hydrolytic cleavage of the silicon–oxygen bond of the SiO₂ model compound Si(OSiH₃)(OH)F-OSiH₃ by H₃O⁺ in aqueous acid, 3 further explicit waters, etchant at 1 mol/L, associative path by r2SCAN-D4/SMD//B3LYP-D4 (remark: this method missed its lab check; probably too high, as the hydronium must stay beside the bond) => ΔG of the product complex vs. separated reactants (25 °C) 44.3 kJ mol⁻¹
HF₂⁻-mediated Si–N bond breaking in the Si(NH₂)(OH)₂-NHSiH₃ cluster model of silicon nitride in water, 3 further explicit waters, etchant at 1 mol/L, associative path by r2SCAN-D4/SMD//B3LYP-D4 (remark: this method missed its lab check) => ΔG of the product complex vs. separated reactants (25 °C) -55.6 kJ mol⁻¹
hydrolytic cleavage of the silicon–nitrogen bond of the SiCN model compound Si(NH₂)₃-NHCH₃ by H₃O⁺ in aqueous acid, 3 further explicit waters, etchant at 1 mol/L, associative path by PBE0-D3(BJ)/SMD//B3LYP-D4 (remark: this method missed its lab check) => ΔG of the product complex vs. separated reactants (25 °C) -136.0 kJ mol⁻¹
acid-hydrolytic rupture of the Si–N linkage of SiF₃-NH₂ (a molecular model of silicon nitride) by H₃O⁺ in aqueous media, 3 further explicit waters, etchant at 1 mol/L, associative path by DLPNO-CCSD(T)/CBS//B3LYP-D4 plus ωB97M-V/SMD solvation (remark: this method missed its lab check; probably too high, as the hydronium must stay beside the bond) => ΔG of the product complex vs. separated reactants (25 °C) -51.0 kJ mol⁻¹
HCl-mediated In–P bond scission in the InP model cluster InCl₂(H₂O)-PH₂ in water, 3 further explicit waters, etchant at 1 mol/L, its parts already together, a path on which the metal first binds the new group by ωB97M-V/SMD//B3LYP-D4 (remark: this method missed its lab check; includes the metal's uptake of water; the metal may hold too few waters) => ΔG of the product complex vs. separated reactants (25 °C) -36.7 kJ mol⁻¹
cleavage of the Si–Si bond in the Si cluster model SiH₂(OH)-SiH(SiH₃)₂ by HF in water, 3 further explicit waters, etchant at 1 mol/L, associative path by DLPNO-CCSD(T)/CBS//B3LYP-D4 plus ωB97M-V/SMD solvation (remark: this method missed its lab check) => ΔG of the product complex vs. separated reactants (25 °C) -85.3 kJ mol⁻¹
SiF₃-NHSiH₃ + HCl reaction in water (Si–N bond breaking, silicon nitride cluster model), 3 further explicit waters, etchant at 1 mol/L, its parts already together, associative path by ωB97M-V/C-PCM//B3LYP-D4 (remark: this method missed its lab check) => ΔG of the product complex vs. separated reactants (25 °C) -27.4 kJ mol⁻¹
the aqueous cleavage of the Si-N bond of Si(NH2)3-N(SiH3)2 (a cluster model of silicon nitride) by H3PO4, 3 further explicit waters, etchant at 1 mol/L, associative path by ωB97M-V/SMD//B3LYP-D4 (remark: this method missed its lab check) => ΔG of the product complex vs. separated reactants (25 °C) -100.7 kJ mol⁻¹
cleavage of the Si–Si bond in the Si cluster model Si(OH)₃-SiH₃ by aqueous F⁻, 4 further explicit waters, etchant at 1 mol/L, associative path by PBE0-D3(BJ)/SMD//B3LYP-D4 (remark: this method missed its lab check) => ΔG of the product complex vs. separated reactants (25 °C) -79.1 kJ mol⁻¹
acid hydrolysis of the Si–C bond in Si(OH)₃-CH₂SiH₃ (a cluster model of SiC or SiCO) by H₃O⁺ in aqueous solution, 3 further explicit waters, etchant at 1 mol/L, dissociative path by ωB97M-V/SMD//B3LYP-D4 (remark: this method missed its lab check; probably too high, as the hydronium must stay beside the bond) => ΔG of the product complex vs. separated reactants (25 °C) -37.4 kJ mol⁻¹
cleavage of the Si–Si bond in the Si cluster model SiH₂(OH)-SiF₃ by HF in water, 3 further explicit waters, etchant at 1 mol/L, associative path by ωB97M-V/C-PCM//B3LYP-D4 (remark: this method missed its lab check) => ΔG of the product complex vs. separated reactants (25 °C) -110.1 kJ mol⁻¹
aqueous cleavage of the Si-O bond of SiF3-OSO2OH (a cluster model of SiO2 in sulfuric acid) by water, 3 further explicit waters, in pure water, associative path by LC-ωPBE-D3(BJ)/SMD//B3LYP-D4 (remark: this method missed its lab check) => ΔG of the product complex vs. separated reactants (25 °C) -74.6 kJ mol⁻¹